Within a mean-field microkinetic model on RPBE//rev-vdW-DF2 (worse than guessing on published processes), thermal ALD of CuAl2 on Al/Cu-terminated θ-CuAl2(101) from Cu(hfac)(cod), then Al(C2H5)3 (doses: 10 Pa for 2 s then 100 Pa for 10 s, with 5 s purges, cod: 1,5-cyclooctadiene, hfac: hexafluoroacetylacetonate) (remark: this model missed its lab check; the precursor already loosens a ligand as it lands; the model has no sink for the precursor's carbon, so any that stays limits growth; saturation is unsure, as dense layers rebuild the surface; the cycles deposit an excess of the co-reactant's metal, with solid Al2O3 favoured; the co-reactant alone keeps depositing its own metal; not yet steady) is found to have a net Al atom uptake per ALD cycle at 400 °C of 5.5 atoms/nm² and a net Cu atom uptake per ALD cycle at 400 °C of 0.029 atoms/nm².
thermal ALD of NiAl on Al-terminated NiAl(100) from Ni(EtCp)2, then Al(CH3)2Cl, then H2 (doses: 10 Pa for 2 s then 100 Pa for 10 s then 100 Pa for 10 s, with 5 s purges) was studied in a mean-field microkinetic model on optB88-vdW//rev-vdW-DF2 (worse than guessing on published processes) (remark: this model missed its lab check; the model has no sink for the precursor's carbon, so any that stays limits growth; no growth of NiAl, with solid C favoured; that may be false, as this functional puts deposition too far uphill; the co-reactant alone keeps depositing its own metal), where its net Al atom uptake per ALD cycle at 300 °C equals 0.00 atoms/nm² and its net Ni atom uptake per ALD cycle at 300 °C equals 0.00 atoms/nm².